Simulation summary

Q: What does r2SCAN give for a Si atom occupying a Ga lattice site (Si_Ga) in GaAs (defect charge of +1)?
A: The onsite force constant Φii of the silicon atom along any direction is 12.1 eV/Å².

Q: What does r2SCAN give for Si?
A: The onsite force constant Φii of the silicon atom along any direction is 13.8 eV/Å².

Task: estimate the r2SCAN result for zinc-blende Ge₀.₅Si₀.₅ (F4̄3m, No. 216) (ordered structure model).
Answer: onsite force constant Φii of the silicon atom along any direction 13.1 eV/Å²

Q: What does HSE06 give for a Si atom occupying a Hf lattice site (Si_Hf) in monoclinic HfO₂ (defect charge of -2)?
A: The on-site spring constant k_min of silicon in the most compliant direction is 13.6 eV/Å², the on-site force constant of Si along the intermediate principal axis is 17.6 eV/Å² and the on-site force constant of Si along the stiffest direction is 20.5 eV/Å².

Task: estimate the r2SCAN result for a Si interstitial (Siᵢ) in AlN (defect charge of +2) (remark: rough, as a distortion around the defect is nearly unstable).
Answer: on-site spring constant k_min of silicon in the most compliant direction 29.6 eV/Å², on-site force constant of Si along the intermediate principal axis 29.6 eV/Å² and on-site force constant of Si along the stiffest direction 32.0 eV/Å²

Task: estimate the r2SCAN result for a Si atom occupying an Al lattice site (Si_Al) in alpha-Al₂O₃ (R3̄c, No. 167) (defect charge of +1).
Answer: on-site spring constant k_min of silicon in the most compliant direction 27.0 eV/Å², on-site force constant of Si along the intermediate principal axis 29.6 eV/Å² and on-site force constant of Si along the stiffest direction 29.6 eV/Å²

Task: estimate the PBEsol result for a Si atom occupying an As lattice site (Si_As) in cubic BAs (F4̄3m, No. 216) (defect charge of -1).
Answer: onsite force constant Φii of the silicon atom along any direction 19.1 eV/Å²

Q: What does r2SCAN give for a Si atom occupying an In lattice site (Si_In) in ZnInGaO₄ (R3m, No. 160) (ordered model, q = +1)?
A: The on-site spring constant k_min of silicon in the most compliant direction is 16.5 eV/Å², the on-site force constant of Si along the intermediate principal axis is 20.1 eV/Å² and the on-site force constant of Si along the stiffest direction is 20.1 eV/Å².

Q: What does r2SCAN give for a Si atom occupying a N lattice site (Si_N) in GaN (defect charge of -1)?
A: The on-site spring constant k_min of silicon in the most compliant direction is 23.2 eV/Å², the on-site force constant of Si along the intermediate principal axis is 23.2 eV/Å² and the on-site force constant of Si along the stiffest direction is 23.8 eV/Å².

Q: What does PBEsol give for a Si atom occupying a Ge lattice site (Si_Ge) in rutile GeO₂ (charge state q = 0)?
A: The on-site spring constant k_min of silicon in the most compliant direction is 16.4 eV/Å², the on-site force constant of Si along the intermediate principal axis is 23.1 eV/Å² and the on-site force constant of Si along the stiffest direction is 31.6 eV/Å².

Q: What does r2SCAN give for a Si interstitial (Siᵢ) in GaP (defect charge of +2)?
A: The onsite force constant Φii of the silicon atom along any direction is 8.5 eV/Å².

Q: What does PBEsol give for a Si interstitial (Siᵢ) in diamond (C) (uncharged, 2 unpaired e⁻) (remark: from a small supercell, whose images affect the defect strongly)?
A: The on-site spring constant k_min of silicon in the most compliant direction is 40.0 eV/Å², the on-site force constant of Si along the intermediate principal axis is 47.0 eV/Å² and the on-site force constant of Si along the stiffest direction is 54.9 eV/Å².

Q: What does r2SCAN give for a Si interstitial (Siᵢ) in zinc-blende BP (charge state q = 0)?
A: The on-site spring constant k_min of silicon in the most compliant direction is 8.2 eV/Å², the on-site force constant of Si along the intermediate principal axis is 15.2 eV/Å² and the on-site force constant of Si along the stiffest direction is 31.9 eV/Å².

Q: What does HSE06 give for a Si atom occupying an As lattice site (Si_As) in AlAs (defect charge of -1)?
A: The onsite force constant Φii of the silicon atom along any direction is 12.6 eV/Å².

Q: What does PBEsol give for a Si atom occupying an In lattice site (Si_In) in bixbyite In₂O₃ (Ia3̄, No. 206) (S₆ site of the In sublattice, net charge +1)?
A: The on-site spring constant k_min of silicon in the most compliant direction is 15.4 eV/Å², the on-site force constant of Si along the intermediate principal axis is 18.4 eV/Å² and the on-site force constant of Si along the stiffest direction is 18.4 eV/Å².